Simulation summary

Calculations on Ga5InAs6 (P31m) with PBEsol yield a longitudinal sound speed in the polycrystalline material of 4.689 km s⁻¹, a polycrystalline transverse sound velocity of 2.686 km s⁻¹ and a θD from the mean sound velocity of 310.3 K. With HSEsol, we obtain for Mn2AlB2 MAB phase (Cmmm) (+2% biaxial strain in the (001) plane) an elastic strain energy of 13.29 meV/atom and an average in-plane stress (tensile positive) of 11.82 GPa. With PET-OMat-S (machine-learned potential), we obtain for Cu5Cr (Cmmm) (remark: not the ground state) a heat of formation of 0.2 eV atom⁻¹. With SCAN+rVV10, we obtain for ReSnS2Se2 (P-6m2) a heat of formation of -0.1 eV atom⁻¹. With r2SCAN, we obtain for HgHf2Ti (P4/mmm) a density ρ of 12.39 g/cc, a mean NN distance of 3.020 Å, a length of lattice vector a of 3.078 Å, a unit cell dimension c of 8.563 Å and a Hg-site bond length averaged over the 12 nearest neighbours of 3.097 Å. Calculations on HgNa2SiS4 (I-42m) with r2SCAN yield a density ρ of 3.435 g/cc, a mean NN distance of 2.336 Å, a length of lattice vector a of 5.537 Å, a unit cell dimension c of 12.71 Å and a Na-site bond length averaged over the 4 nearest neighbours of 2.713 Å. Calculations on Al4Ni3Rh (Im-3m) with HSE06 yield an atomic volume of 12 A^3/atom. Calculations on Ag3AsO4 (P-43n) ((001) plane strained biaxially by +1%) with LDA yield a DOS near EF (about ±0.4 eV) of 0.319 states/eV per atom.